Computed values

Q: What does DFT-PBEsol give for Sn2CuAg5 in Pm, No. 6 (uniaxial strain ∥ [100]: +1%)?
A: The longest Sn–neighbour distance in the first coordination sphere is 3.001 Å and the mean transverse strain ε_trans is -0.360 %.

Q: What does DFT-r2SCAN give for Ti2SnPb3O9 in Cmmm, No. 65 (at a pressure of 4.5 GPa)?
A: The longest Sn–neighbour distance in the first coordination sphere is 2.041 Å and the volume strain ε_V is -2.362 %.

Task: estimate the DFT-PBE result for AgCuAu2Sn2 in Cmcm (+1.2% biaxial strain in the (001) plane).
Answer: longest Sn–neighbour distance in the first coordination sphere 3.177 Å and strain component in the direction normal to (001) -1.403 %

Task: estimate the DFT-PBE result for Sn3GeO8 in C2/m, No. 12 (uniaxial strain ∥ [100]: -1.5%).
Answer: longest Sn–neighbour distance in the first coordination sphere 2.108 Å and mean transverse strain ε_trans 0.510 %

Task: estimate the DFT-PBEsol result for epsilon-Cu3Sn in Pmmn.
Answer: longest Sn–neighbour distance in the first coordination sphere 2.747 Å

Q: What does r2SCAN+D3(BJ) give for Sn3TiSe8 in C2/m, No. 12 (+1% (100) biaxial strain)?
A: The longest Sn–neighbour distance in the first coordination sphere is 2.750 Å and the strain component in the direction normal to (100) is -1.119 %.

Task: estimate the DFT-PBE result for Sn8CuAu in C222, No. 21 (uniaxial strain ∥ [010]: -1.6%).
Answer: longest Sn–neighbour distance in the first coordination sphere 3.118 Å and mean transverse strain ε_trans 0.547 %

Task: estimate the DFT-PBE result for PbSnGe2 in Pmm2, No. 25 (uniaxial strain ∥ [001]: -0.8%).
Answer: longest Sn–neighbour distance in the first coordination sphere 2.907 Å and mean transverse strain ε_trans 0.301 %